Simulation summary

LaYAgAu (F-43m)
functional: r²SCAN
bare Drude plasma energy: 4.49 eV
lowest plasmon energy: 11.48 eV
plasmonic quality factor −ε_1/ε_2 at 633 nm: 0.45
solar absorptance of an opaque sample: 40 %
visible light transmittance of a 10 nm film: 44 %
⟨ε_2^inter⟩ (800–2500 nm): 30

MgGa4Al (P-6m2)
functional: r²SCAN
bare Drude plasma energy: 6.58 eV
minimum unscreened plasma energy over polarizations: 5.65 eV
lowest plasmon energy: 13.96 eV
plasmonic quality factor −ε_1/ε_2 at 633 nm: 0.54
solar absorptance of an opaque sample: 23 %
visible light transmittance of a 10 nm film: 7 %

Sc2ZrRh3Si3 (Amm2)
functional: r²SCAN
bare Drude plasma energy: 3.82 eV
minimum unscreened plasma energy over polarizations: 1.72 eV
lowest plasmon energy: 17.98 eV
solar absorptance of an opaque sample: 46 %
visible light transmittance of a 10 nm film: 27 %
width of the energy range where the principal components of Re ε differ in sign: 0.39 eV

Ag3In2Sn (Cmcm)
functional: r²SCAN
bare Drude plasma energy: 6.55 eV
minimum unscreened plasma energy over polarizations: 6.16 eV
lowest plasmon energy: 10.59 eV
plasmonic quality factor −ε_1/ε_2 at 633 nm: 1.1
solar absorptance of an opaque sample: 22 %
visible light transmittance of a 10 nm film: 20 %

Zr2PdIn (P4/mmm)
functional: r²SCAN
bare Drude plasma energy: 4.50 eV
lowest plasmon energy: 12.98 eV
plasmonic quality factor −ε_1/ε_2 at 633 nm: 0.08
solar absorptance of an opaque sample: 43 %
visible light transmittance of a 10 nm film: 30 %
width of the energy range where the principal components of Re ε differ in sign: 0.00 eV

La3Os (Pnma)
functional: r²SCAN
bare Drude plasma energy: 1.76 eV
minimum unscreened plasma energy over polarizations: 1.67 eV
lowest plasmon energy: 10.24 eV
plasmonic quality factor −ε_1/ε_2 at 633 nm: 0.09
solar absorptance of an opaque sample: 40 %
visible light transmittance of a 10 nm film: 23 %

Mg3Ni8Sn (R3m)
functional: r²SCAN
bare Drude plasma energy: 3.92 eV
lowest plasmon energy: 13.37 eV
plasmonic quality factor −ε_1/ε_2 at 633 nm: 0.68
solar absorptance of an opaque sample: 33 %
visible light transmittance of a 10 nm film: 30 %
width of the energy range where the principal components of Re ε differ in sign: 0.00 eV

Rh2CuAl4 (P4/mmm)
functional: r²SCAN
bare Drude plasma energy: 7.04 eV
minimum unscreened plasma energy over polarizations: 6.67 eV
lowest plasmon energy: 18.02 eV
plasmonic quality factor −ε_1/ε_2 at 633 nm: 2.3
solar absorptance of an opaque sample: 27 %
visible light transmittance of a 10 nm film: 59 %

Mg4PdAg2In (R-3m)
functional: r²SCAN
bare Drude plasma energy: 7.28 eV
minimum unscreened plasma energy over polarizations: 7.06 eV
lowest plasmon energy: 10.40 eV
plasmonic quality factor −ε_1/ε_2 at 633 nm: 1.1
solar absorptance of an opaque sample: 22 %
visible light transmittance of a 10 nm film: 20 %

EuMgCdTl (F-43m)
functional: r²SCAN
bare Drude plasma energy: 4.41 eV
lowest plasmon energy: 9.18 eV
plasmonic quality factor −ε_1/ε_2 at 633 nm: 0.96
solar absorptance of an opaque sample: 31 %
visible light transmittance of a 10 nm film: 29 %
⟨ε_2^inter⟩ (800–2500 nm): 48

Sr3Pt8Ag (R3m)
functional: r²SCAN
bare Drude plasma energy: 4.24 eV
lowest plasmon energy: 23.06 eV
plasmonic quality factor −ε_1/ε_2 at 633 nm: 0.43
solar absorptance of an opaque sample: 39 %
visible light transmittance of a 10 nm film: 27 %
width of the energy range where the principal components of Re ε differ in sign: 0.00 eV

Pd6In2H (Fm-3m)
functional: r²SCAN
bare Drude plasma energy: 4.34 eV
plasmonic quality factor −ε_1/ε_2 at 633 nm: 0.43
solar absorptance of an opaque sample: 38 %
visible light transmittance of a 10 nm film: 20 %
⟨ε_2^inter⟩ (800–2500 nm): 25

TiNbGa2 (Amm2)
functional: r²SCAN
bare Drude plasma energy: 3.86 eV
minimum unscreened plasma energy over polarizations: 3.66 eV
lowest plasmon energy: 17.35 eV
solar absorptance of an opaque sample: 47 %
visible light transmittance of a 10 nm film: 26 %
width of the energy range where the principal components of Re ε differ in sign: 0.00 eV

Sr4PtN (C2/c)
functional: r²SCAN
bare Drude plasma energy: 2.18 eV
minimum unscreened plasma energy over polarizations: 1.25 eV
lowest plasmon energy: 8.78 eV
solar absorptance of an opaque sample: 59 %
visible light transmittance of a 10 nm film: 57 %
width of the energy range where the principal components of Re ε differ in sign: 0.00 eV

MgZr5Zn6 (Immm)
functional: r²SCAN
bare Drude plasma energy: 2.48 eV
minimum unscreened plasma energy over polarizations: 1.99 eV
lowest plasmon energy: 14.83 eV
solar absorptance of an opaque sample: 44 %
visible light transmittance of a 10 nm film: 21 %
width of the energy range where the principal components of Re ε differ in sign: 0.00 eV

rhombohedral Gd2Fe17 (R-3m)
functional: r²SCAN
bare Drude plasma energy: 3.27 eV
lowest plasmon energy: 8.69 eV
plasmonic quality factor −ε_1/ε_2 at 633 nm: 0.03
solar absorptance of an opaque sample: 41 %
visible light transmittance of a 10 nm film: 23 %
width of the energy range where the principal components of Re ε differ in sign: 0.00 eV

ZrNi9Zn2 (P4/mmm)
functional: r²SCAN
bare Drude plasma energy: 3.45 eV
minimum unscreened plasma energy over polarizations: 2.47 eV
lowest plasmon energy: 13.57 eV
plasmonic quality factor −ε_1/ε_2 at 633 nm: 0.50
solar absorptance of an opaque sample: 36 %
visible light transmittance of a 10 nm film: 21 %

Ca2Pd3Al5 (Ibam)
functional: r²SCAN
bare Drude plasma energy: 3.52 eV
minimum unscreened plasma energy over polarizations: 3.45 eV
lowest plasmon energy: 13.80 eV
plasmonic quality factor −ε_1/ε_2 at 633 nm: 0.74
solar absorptance of an opaque sample: 36 %
visible light transmittance of a 10 nm film: 36 %

γ-gallium
functional: r²SCAN
bare Drude plasma energy: 5.92 eV
minimum unscreened plasma energy over polarizations: 4.52 eV
lowest plasmon energy: 13.81 eV
plasmonic quality factor −ε_1/ε_2 at 633 nm: 1.3
solar absorptance of an opaque sample: 15 %
visible light transmittance of a 10 nm film: 8 %

Nb2ZnIn (I4/mmm)
functional: r²SCAN
bare Drude plasma energy: 5.14 eV
minimum unscreened plasma energy over polarizations: 3.76 eV
lowest plasmon energy: 15.94 eV
solar absorptance of an opaque sample: 42 %
visible light transmittance of a 10 nm film: 25 %
width of the energy range where the principal components of Re ε differ in sign: 0.00 eV

Sr2NiIrZn6 (R-3m)
functional: r²SCAN
bare Drude plasma energy: 2.87 eV
minimum unscreened plasma energy over polarizations: 2.73 eV
lowest plasmon energy: 12.29 eV
solar absorptance of an opaque sample: 50 %
visible light transmittance of a 10 nm film: 36 %
width of the energy range where the principal components of Re ε differ in sign: 0.00 eV

La2NiGa4Sn2 (I4/mmm)
functional: r²SCAN
bare Drude plasma energy: 3.98 eV
minimum unscreened plasma energy over polarizations: 3.79 eV
lowest plasmon energy: 13.59 eV
plasmonic quality factor −ε_1/ε_2 at 633 nm: 0.39
solar absorptance of an opaque sample: 34 %
visible light transmittance of a 10 nm film: 21 %

Pd6Bi (R-3m)
functional: r²SCAN
bare Drude plasma energy: 4.55 eV
minimum unscreened plasma energy over polarizations: 2.88 eV
plasmonic quality factor −ε_1/ε_2 at 633 nm: 0.54
solar absorptance of an opaque sample: 33 %
visible light transmittance of a 10 nm film: 27 %
width of the energy range where the principal components of Re ε differ in sign: 0.00 eV

ZnC (P63/mmc)
functional: r2SCAN+rVV10
bare Drude plasma energy: 6.06 eV
minimum unscreened plasma energy over polarizations: 1.16 eV
lowest plasmon energy: 2.19 eV
interband transition threshold: 0.38 eV
width Δ(ħω) of the transparency band above the plasmon: 0.00 eV
plasmonic quality factor −ε_1/ε_2 at 633 nm: 0.26